PET-OMAD-S (machine-learned potential) predicts that RbAg3Br4 (space group #221) has a ΔE_f of -0.6 eV per atom.

DFT (LDA) gives rock-salt BaTe (space group Fm-3m) (+1.5% uniaxial strain along [110]) a hole effective mass (harmonic mean over directions) of 0.335 m₀, a strain energy per atom of 1.055 meV per atom and a uniaxial stress σ (positive in tension) of 0.556 GPa.

optB86b-vdW gives AlB2-type ZrB2 (space group #191) (-1% isotropic strain within the (10-10) plane) a near-Fermi-level density of states (DOS, window half-width ≈ 0.2 eV) of 0.102 states/eV per atom, a strain energy per atom of 3.991 meV per atom and a mean in-plane stress σ_∥ (positive = tensile) of -6.204 GPa.

PBE0 gives Li2CuSb (space group #216) (+2% strain applied along the [111] axis) a theoretical E_gap of 1.4 eV.

PET-OMAD-S (machine-learned potential) predicts that CaZnC2O6 (space group R-3) has a bulk modulus K of 97 GPa.

GW (G0W0@PBE) predicts that cubic BAs (space group #216) (P = 3 GPa) has a theoretical E_gap of 1.8 eV. As measured, BAs (F-43m) at ambient pressure has a band gap of 1.8 eV (approximate value).

DFT-PBEsol predicts that Ti2WRu3 (space group P4/mmm) has a theoretical E_gap of 0.0 eV.

GW (G0W0@PBEsol) gives calcite-type AlBO3 (space group R-3c) a theoretical E_gap of 8.6 eV.

PET-OMat-S (machine-learned potential) predicts that ordered Hf0.5Zr0.5N (space group #160) has a wavenumber of the lowest-lying optical phonon at the Brillouin zone centre (negative if imaginary) of 109.6 1/cm.

DFT-PBE predicts that ZrTaGe2 (space group #166) has a Debye temperature derived from elastic moduli of 316.7 K.

DFT-PBEsol gives ordered K0.5Li0.5Br (space group #123) a hole effective mass (harmonic mean over directions) of 1.033 m₀, a VRH shear modulus G of 10.52 GPa, a Hill-averaged Young's modulus of 26.79 GPa, a highest Γ-point phonon frequency of the simulation cell of 185.1 1/cm, a Poisson's ratio ν_H in the Hill approximation of 0.274 and a v_L (polycrystal) of 3.371 km/s.

DFT-PBEsol predicts that B1 KCl (P = 4 GPa) (remark: doubtful) has an isotropically averaged linear thermal expansion coefficient (TEC) at room temperature of 17.40 ppm/°C and a Gruneisen gamma at room temperature of 1.284. Experiment gives KCl (Fm-3m) at ambient pressure a linear thermal expansion coefficient of 36.6 10⁻⁶/K (300 K) and a Grüneisen parameter of 1.6 (298 K, thermal expansion).

DFT (LDA) gives Li3Au (space group #225) (+1.5% strain applied along the [001] axis) a theoretical E_gap of 0.0 eV.

DFT-PBEsol gives cubic Li3Bi (space group Fm-3m) a wavenumber of the lowest-lying optical phonon at the Brillouin zone centre (negative if imaginary) of 167.2 1/cm.

DFT-PBEsol predicts that Ga2AlNAs2 (space group #119) (+2% (001) biaxial strain, out-of-plane dimension fixed) has a strain energy per atom of 8.991 meV per atom and a mean in-plane stress σ_∥ (positive = tensile) of 3.785 GPa.

GLLB-SC gives ZnO (space group #216) an electron band mass of 0.23 m₀. As measured, ZnO (wurtzite, P63mc) has an electron mass of 0.27 m_e.